Calculated properties

rhombohedral MoS2, Ti dopant on a Mo site; r2SCAN+rVV10 with HSE06 band edges (remark: a further charge may be stable; this method missed its lab check); most positive stable charge state: 0.00 e; lowest stable net charge: -2 e
the reaction CH3CH2CH2CH3* → CH3CH2CH2CH2* + H* on Al-terminated θ-CuAl2(001); rev-vdW-DF2; TS C···H distance (bond cleavage): 1.50 Å; rigid-slab imaginary frequency at the first-order saddle point, given as a positive number: 1333 cm⁻¹; net QTAIM charge on the adsorbate in the transition state: -0.90 e; zero-point energy correction to the forward activation energy: -0.17 eV
Mo(NH3)Cl3 adsorbed on Mo/N-terminated β-Mo2N(001); r2SCAN+rVV10//rev-vdW-DF2 (remark: the same calculation in rev-vdW-DF2 missed its lab check; some starts fell apart, so it may be short-lived); formation energy taking Mo(s), HCl(g), NH3(g) and H2(g) as the reference states: -6.19 eV
m-HfO2, Mg interstitial migration, path: the lowest for long-range travel within one plane, charge +2; r2SCAN meta-GGA (remark: a rival form or path lies close; not checked against measurements); ΔP_min, lowest principal value of the transition-state elastic dipole tensor less the orientational average of the ground-state one (P > 0 for expansion): 8.2 eV; intermediate principal value of the saddle-point elastic dipole tensor relative to the orientation-averaged ground state (positive = expansive): 15.4 eV; ΔP_max, largest principal elastic dipole of the transition state after subtracting the orientation-averaged ground-state dipole (positive for dilatation of the crystal): 20.4 eV
BHOH/Ru(0001) adsorption system; rev-vdW-DF2 (remark: this method missed its lab check; a bond is so stretched that an adsorbate may be little more than its pieces); formation energy E_f with respect to gaseous BH3, H2O and H2: -3.16 eV
reaction [Ti(OH)4(H2O)2] + C6H13NO4 ⇌ [Ti(C6H11NO4)(OH)2] + 4 H2O in aqueous solution, ligand, in any protonation state: bicinate; ωB97M-V/SMD//B3LYP-D4 with no outer waters (remark: not checked against measurements, and ωB97M-V/SMD's mean absolute error on binding constants is 8.1 log units); logarithmic equilibrium constant log K at 25 °C: 13.7; standard reaction Gibbs energy at 25 °C: -78.3 kJ/mol
interstitial H near the interface of amorphous HfO2 on amorphous In2O3, 1.7 Å into the amorphous In2O3 from interface 2, bonded to 1 O at charge +1, bonded to 2 In at charge -1; HSE06 hybrid DFT (remark: one site in one model; shallow levels aren't counted); only stable charge state within the gap of amorphous In2O3: 1 e
gaseous Cl2O, name: dichlorine monoxide; r2SCAN-D4//ωB97X-D3(BJ) (remark: not checked against measurements); vertical ionisation energy (VIE): 10.51 eV; vertical electron affinity: 1.32 eV; adiabatic electron affinity EA_ad (pronounced bond stretching in the anion): 2.86 eV; VDE (pronounced bond lengthening in the anion): 3.88 eV